DFT results

When TiCu3Al [Cmcm] is calculated with EAM (force field), the softest optical mode frequency at q = 0 (negative if unstable) is -43.15 cm⁻¹.
When rhombohedral Cd6Cu [R-3] is calculated with hybrid DFT (HSE06), the cell volume per atom is 20.9 A^3/atom.
When monoclinic SrPb5Te6 [C2/m] (biaxial ε_∥ = +3%, (001) plane) is calculated with hybrid DFT (HSE06), the a is 8.267 Å, the b-axis length is 14.32 Å, the cell length c is 7.828 Å, the volumetric mass density is 7.232 g/cm³, the average nearest-neighbour interatomic distance is 3.275 Å and the shortest center-to-vertex distance in the Sr coordination polyhedron is 3.345 Å.
When monoclinic Al4InGaP4As2 [Cm] (+4.5% uniaxial strain parallel to [001]) is calculated with SCAN, the directional harmonic mean hole mass ⟨1/m_h*⟩⁻¹ is 0.252 m_0.